Calculated properties

Calculations on TiNb₃S₈ (space group P3̄m1) with r²SCAN+D3(BJ) yield a density of states N(E) averaged over approximately E_F ± 0.4 eV of 0.494 states/eV per atom. Calculations on MoSn₃S₆Se₂ (space group Pm) with rev-vdW-DF2 (remark: doubtful: the average over energy may be far from the value at the Fermi level itself, and can even change the other way) yield a density of states N(E) averaged over approximately E_F ± 0.4 eV of 0.263 states/eV per atom. With rVV10, we obtain for Zr2NbReS8 (space group Imm2) (-1.5% uniaxial strain along [001]) a density of states N(E) averaged over approximately E_F ± 0.4 eV of 0.307 states/eV per atom, a strain energy of 1.785 meV atom⁻¹ and a uniaxial normal stress (compression negative) of -1.861 GPa. With PBEsol, we obtain for Mo₃VS₈ (space group P6₃/mmc) a density of states N(E) averaged over approximately E_F ± 0.4 eV of 0.352 states/eV per atom. Calculations on Cd4N2Se (space group Cmcm) (on the lattice of Ca4N2Se) with r2SCAN yield a density of states N(E) averaged over approximately E_F ± 0.4 eV of 0.137 states/eV per atom. With LDA, we obtain for W₂Sn₃S₃Se₇ (space group P3m1) a density of states N(E) averaged over approximately E_F ± 0.4 eV of 0.321 states/eV per atom. With HSE12, we obtain for La₆Bi₃PTe₂ (space group C2/m) (fixed La₆Bi₃PSe₂ cell) a density of states N(E) averaged over approximately E_F ± 0.4 eV of 0.268 states/eV per atom. With LDA, we obtain for MnPd₇ (space group R3̄m) a density of states N(E) averaged over approximately E_F ± 0.4 eV of 1.297 states/eV per atom and a maximum atom-resolved spin moment of 3.807 μB. Calculations on Hf3Nb4N7 (space group C2/m) with vdW-DF-C09 yield a density of states N(E) averaged over approximately E_F ± 0.4 eV of 0.276 states/eV per atom. With HSE06, we obtain for Ni₃Pt₅Si₄ (space group I4̄2m) (I4̄2m atomic arrangement with 42% mixed pairs) a density of states N(E) averaged over approximately E_F ± 0.4 eV of 0.301 states/eV per atom. Calculations on C₁₂H₁₂Cl₄AuN₂ (space group P1̄) (pressurized to 1 GPa) with r²SCAN+D3(BJ) yield a density of states N(E) averaged over approximately E_F ± 0.4 eV of 0.112 states/eV per atom. Calculations on HfRhP (space group Pnma) with LDA yield a density of states N(E) averaged over approximately E_F ± 0.4 eV of 0.232 states/eV per atom. Calculations on HfZrSe₂Te₂ (space group P3̄m1) with rev-vdW-DF2 yield a density of states N(E) averaged over approximately E_F ± 0.4 eV of 0.273 states/eV per atom. With PBEsol, we obtain for TaNbSi2P2 (space group Pm) a density of states N(E) averaged over approximately E_F ± 0.4 eV of 0.450 states/eV per atom, a polycrystalline Poisson's ratio ν (Hill average) of 0.316, an isotropic aggregate V_P of 5.793 km s⁻¹, a transverse elastic wave velocity in the polycrystal of 3.002 km s⁻¹ and a Θ_D (elastic) of 395.1 K. Calculations on BaRhSi (space group P2₁3) with rSCAN yield a density of states N(E) averaged over approximately E_F ± 0.4 eV of 0.662 states/eV per atom. Calculations on Cr₃NbHf₂N₆ (space group P3m1) with rMGGAC yield a density of states N(E) averaged over approximately E_F ± 0.4 eV of 0.229 states/eV per atom, an electron spin polarization in an energy window around E_F of -24.11 % and a maximum atom-resolved spin moment of 2.636 μB. With HSE06+D3(BJ), we obtain for TaW₃S₂Se₆ (space group P6̄m2) a density of states N(E) averaged over approximately E_F ± 0.4 eV of 0.131 states/eV per atom. With vdW-DF3-opt1, we obtain for HfSc₃Zn₂Al₆ (space group R3m) a density of states N(E) averaged over approximately E_F ± 0.4 eV of 0.641 states/eV per atom. With r2SCAN, we obtain for Co₃PdPt₂ (space group Amm2) (ferromagnetic configuration) a density of states N(E) averaged over approximately E_F ± 0.4 eV of 0.769 states/eV per atom, an electron spin polarization in an energy window around E_F of -65.16 % and a maximum atom-resolved spin moment of 2.125 μB. Calculations on Tl2BiO5 (space group C2/c) (-1.5% uniaxial strain along [100]) with r2SCAN yield a density of states N(E) averaged over approximately E_F ± 0.4 eV of 0.192 states/eV per atom, a strain energy of 0.527 meV atom⁻¹ and a uniaxial normal stress (compression negative) of -0.634 GPa. Calculations on ZrTi4Se10 (space group P-3m1) with rVV10 yield a density of states N(E) averaged over approximately E_F ± 0.4 eV of 0.399 states/eV per atom, a polycrystalline shear modulus in the Voigt-Reuss-Hill approximation of 23.35 GPa, a polycrystalline Young's modulus (Hill) of 58.26 GPa, an elastic stiffness constant C11 of 106.7 GPa, an elastic stiffness constant C12 of 25.62 GPa and an elastic stiffness constant C13 of 15.81 GPa. With SOGGA, we obtain for BaCrF₆ (space group R3̄m) (ferromagnetic configuration) a density of states N(E) averaged over approximately E_F ± 0.4 eV of 0.507 states/eV per atom, an electron spin polarization in an energy window around E_F of 100 % and a maximum atom-resolved spin moment of 1.911 μB. Calculations on Fe₃CoNi₈ (space group Cmmm) ((001) in-plane biaxial strain of +0.5%) with HSE06 yield a density of states N(E) averaged over approximately E_F ± 0.4 eV of 0.206 states/eV per atom, an electron spin polarization in an energy window around E_F of 6.61 %, a maximum atom-resolved spin moment of 3.472 μB, a strain energy of 0.361 meV atom⁻¹ and an average in-plane stress (tensile positive) of 1.153 GPa. With r2SCAN, we obtain for Mo₂Ti₂S₃Te₅ (space group P3m1) a density of states N(E) averaged over approximately E_F ± 0.4 eV of 0.372 states/eV per atom. With r²SCAN+rVV10, we obtain for PdPtCu₄Zn₆ (space group I4/mmm) a density of states N(E) averaged over approximately E_F ± 0.4 eV of 0.287 states/eV per atom. With PBEsol, we obtain for HfTiPt₃Ni₃ (space group Fmmm) (pressurized to 1.5 GPa) a density of states N(E) averaged over approximately E_F ± 0.4 eV of 0.505 states/eV per atom. With rVV10, we obtain for Mo₄TiSSe₉ (space group P3m1) a density of states N(E) averaged over approximately E_F ± 0.4 eV of 0.560 states/eV per atom, a polycrystalline shear modulus in the Voigt-Reuss-Hill approximation of 26.98 GPa, a polycrystalline Young's modulus (Hill) of 67.66 GPa, an elastic stiffness constant C11 of 133.6 GPa, an elastic stiffness constant C12 of 13.15 GPa and an elastic stiffness constant C13 of 27.87 GPa. With PBEsol, we obtain for Hf4MoGa (space group P4/mcc) (on the lattice of Hf4FeGa) a density of states N(E) averaged over approximately E_F ± 0.4 eV of 0.939 states/eV per atom. Calculations on Fe3Co3PdNi5 (space group Pmm2) (at 16 GPa) with LDA yield a density of states N(E) averaged over approximately E_F ± 0.4 eV of 1.025 states/eV per atom, an electron spin polarization in an energy window around E_F of -26.36 % and a maximum atom-resolved spin moment of 2.633 μB. Calculations on MgFe₂B₂ (space group I4/mmm) with r2SCAN yield a density of states N(E) averaged over approximately E_F ± 0.4 eV of 0.376 states/eV per atom, a maximum atom-resolved spin moment of 1.827 μB and an orbital moment m_orb of the most strongly magnetic element of 0.036 μB. Calculations on Cs2RbHg12As9 (space group Cmmm) with GAM yield a density of states N(E) averaged over approximately E_F ± 0.4 eV of 0.347 states/eV per atom. Calculations on Lu₂Br₅ (space group P2₁/m) (+3% [010] uniaxial strain, lateral dimensions fixed) with rVV10 (remark: doubtful: the average over energy may be far from the value at the Fermi level itself, and can even change the other way) yield a density of states N(E) averaged over approximately E_F ± 0.4 eV of 0.373 states/eV per atom.